Simulation summary

formula  symmetry  case  theory  remark  result
HfCpCl adsorbed on Hf/N-terminated HfN(100)  -  -  rev-vdW-DF2  -  r(Hf–Cl) within the adsorbate 2.47 angstrom
sinoite (disilicon dinitride oxide)  -  copper on the silicon site, total spin moment of 3 μB in the 0 charge state and 2 μB in the -1 charge state  HISS  such values missed their lab check  Eem^vert (e⁻ capture, initial q = 0) 4.68 eV; vertical photoionisation energy for electron release from charge state -1 6.68 eV; vertical optical emission energy, defect to valence band, charge -1 before capture 0.75 eV; vertical absorption energy for exciting a valence band electron to the defect at charge 0 2.75 eV
intermediate 2 of the aqueous SiF3-NHSiH3 + HF2⁻ reaction (silicon nitride cluster model, Si–N cleavage)  -  4 further explicit waters, etchant at 1 mol/L, associative path; at this point: adduct  ωB97M-V/SMD//B3LYP-D4  -  bond order (Wiberg) of the Si–N linkage to the departing fragment 0.58; intrinsic atomic orbital partial charge on the central silicon atom 2.04 e; IAO charge on the leaving N -1.01 e
Si on Hf's site near the interface of Hf0.5Zr0.5O2/SiO2 on Si(001)  -  0.8 Å into the amorphous SiO2 from interface 2, the first interface of SiO2 with Hf0.5Zr0.5O2, at a site bonded to 5 O  HSE06  one site in one model; a metastable level; this method missed its lab check  trap energy ET − EV for the -1/-2 transition, referenced to the Si valence band 0.81 eV; EC − Et (-1/-2, Si) 0.32 eV; thermodynamic transition level ε(-1/-2) relative to the valence band maximum of amorphous SiO2 4.34 eV; (-1/-2) charge transition level below the CBM of amorphous SiO2 3.13 eV; thermodynamic transition level ε(-1/-2) relative to the valence band maximum of amorphous Hf0.5Zr0.5O2 3.91 eV; (-1/-2) charge transition level below the CBM of amorphous Hf0.5Zr0.5O2 1.40 eV
H3O⁺-mediated Si–O bond hydrolysis in Si(OSiH3)F2–OSiH3 (SiO2 cluster model) in aqueous solution  -  1 explicit waters beyond the reactants, c(etchant) = 1 mol/L, associative  ωB97M-V/SMD//B3LYP-D4  this method missed its lab check; in ωB97M-V/SMD it lies below a neighboring minimum, so is no barrier from that side; with so few waters the separated reactants lie too high, so the etchant seems too reactive  free energy of the Si–O bond-forming transition state TS1 relative to the isolated reactants at 25 °C 83.2 kJ/mol
cubic lanthanum oxide  Ia-3  interstitial tantalum  r2SCAN  the spin is unsure; a lower state may be missing  number of unpaired spins in charge state -1 0.0; local magnetic moment on the Ta atom in charge state +4, within its PAW sphere 0.49 Bohr magnetons; local magnetic moment on the Ta atom in charge state +3, within its PAW sphere 1.01 Bohr magnetons; local magnetic moment on the Ta atom in charge state +2, within its PAW sphere 1.57 Bohr magnetons; local magnetic moment on the Ta atom in charge state +1, within its PAW sphere 1.01 Bohr magnetons; local magnetic moment on the Ta atom in charge state 0, within its PAW sphere 0.41 Bohr magnetons
amorphous In-Zn oxide (In:Zn = 5:1)  -  In atom (bonded to 5 O at 2.08 to 2.15 Å), defect-free, quenched sample 3  HSE06 on r2SCAN geometries  such values missed their lab check, which had only other elements; a learned potential made the glass; the sign means little, as η is near 1  ¹¹⁵In nuclear quadrupole coupling constant (C_Q) -132 MHz
H-saturated 4H-SiC(000-1), where each top C atom holds one H  -  etch step (*Si)3CH + F(g) → (*Si)3C• + HF(g) (F• taking H), A = 0.98 nm² per surface cell  HSE06-D3(BJ)//r2SCAN+rVV10 with a CCSD(T) cluster correction  this method missed its lab check on barriers; no saddle was found; on the hexagonally stacked one of this polytype's two terraces; semilocal DFT tends to lower or remove radicals' barriers; the barrier from the intact adsorbed state is unknown  largest cumulative energy rise from any state to a later one on the reaction and desorption pathway 0.34 eV
cleavage of the Ti–O bond by HF in water for the Ti(OH)3-OTi(OH)3 cluster model of TiO2  -  no extra explicit H2O, [etchant] = 1 M, pathway where the new group coordinates to the metal first  ωB97M-V/C-PCM//B3LYP-D4  this method missed its lab check; the change with temperature is unreliable; the metal has fewer neighbors than in many solids, so may react far more easily than its film; the metal may hold too few waters; ωB97M-V's barriers on metals are below measured ones; forms with a further bridge, which can be much lower, were left out  base-10 logarithm of the per-bond Eyring rate in s⁻¹ at 80 °C and an etchant concentration of 1 mol L⁻¹ 0.0
Al3Cu2  P-3m1  free-standing (11-20) nanofilm (thickness 1.23 nm), 6-layer slab  PBEsol on rescaled r2SCAN geometries  this method missed its lab check on elements' work functions  work function 4.52 eV
bixbyite In2O3  Ia-3  Hf on In's site next to a vacancy of In, charge -1, spin 1/2, on the In site with 6 O at a mean 2.18 Å and the In site with 6 O at a mean 2.19 Å, about C1 symmetry  DD-PBE0 on HSE06 geometries  this charge is never the stable one  summed spin population Σρ(Hf) 0.00 electrons; summed spin population Σρ(In) -0.02 electrons; summed spin population Σρ(O) 1.02 electrons
an antiparallel bilayer of CdI2 sliding from AbC AcB to AbC BaC stacking  -  sites lettered from the bottom, anions in capitals  optB86b-vdW  the same calculation in r2SCAN+rVV10 missed its lab check; sensitive to the choice of valence shells  domain wall (DW) width (shear type, Frenkel-Kontorova estimate) 2.78 nm